DFT results

At the r²SCAN molecular dynamics level, the recoil ejection of GaCl from the surface of initially clean GaAs(110) with 1.5 Cl atoms added per nm² (recoil group: whole GaCl, direction: outward normal, Ga-As bonds to surface: 3, depth of group's Ga below highest atom: 1.79 Å, cell: 1.35 nm², temperature: 0 K) (remark: not checked against measurements) shows an estimated asymptotic outward kinetic energy of GaCl for an initial recoil energy of 5.022 eV of 0.04 eV and an estimated asymptotic outward kinetic energy of GaCl for an initial recoil energy of 5.298 eV of 0.54 eV.